First-principles data

crystal; symmetry; functional; remark; calculated band gap [eV]
Rb3Pm2SmO6; No. 12; HSE06; 4f levels left out; 4.90